gaseous Fe(CO)5, name: pentacarbonyliron / ωB97X-D3(BJ) / shortest Fe-C distance (center to ligand): 1.805 Å / longest Fe-C distance (center to ligand): 1.815 Å / smallest C-Fe-C angle: 90 degrees / largest C-Fe-C angle: 180 degrees
gaseous Fe(dmbd), name: (2,3-dimethylbutadiene)iron / ωB97X-D3(BJ) / shortest Fe-C distance (center to ligand): 2.035 Å / longest Fe-C distance (center to ligand): 2.301 Å
gaseous FeCp(NH2)⁺, quartet, cation of: amido(cyclopentadienyl)iron / ωB97X-D3(BJ) (remark: a structure keeps a stray imaginary mode) / shortest Fe-C distance (center to ligand): 2.119 Å / longest Fe-C distance (center to ligand): 2.215 Å / Fe-N distance: 1.786 Å / Cp-Fe-N angle: 177 degrees
gaseous Fe(dmbd)(CO)2⁺, doublet, cation of: dicarbonyl(2,3-dimethylbutadiene)iron / ωB97X-D3(BJ) (remark: a ground state's spin is unsure) / shortest Fe-C distance (center to ligand): 1.856 Å / longest Fe-C distance (center to ligand): 2.205 Å / C-Fe-C angle: 94 degrees / C-Fe-dmbd angle: 133 degrees
gaseous Fe(C2H4)(CO)4⁺, doublet, cation of: tetracarbonyl(ethylene)iron / ωB97X-D3(BJ) / shortest Fe-C distance (center to ligand): 1.881 Å / longest Fe-C distance (center to ligand): 2.333 Å / smallest C-Fe-C angle: 90 degrees / largest C-Fe-C angle: 174 degrees / smallest C-Fe-C2H4 angle: 89 degrees / largest C-Fe-C2H4 angle: 158 degrees
gaseous Fe(CO)4(OH2) / PBE0-D3(BJ) / shortest Fe-C distance (centre to ligand): 1.748 Å / longest Fe-C distance (centre to ligand): 1.796 Å / Fe-O distance (centre to ligand): 2.102 Å / intrinsic atomic orbital charge on the central Fe: 0.56 e / Bader charge on the central Fe: 0.79 e
gaseous Fe(CO)4(py), py: pyridine / PBE0-D3(BJ) / shortest Fe-C distance (centre to ligand): 1.758 Å / longest Fe-C distance (centre to ligand): 1.786 Å / Fe-N distance (centre to ligand): 2.042 Å / intrinsic atomic orbital charge on the central Fe: 0.55 e / Bader charge on the central Fe: 0.78 e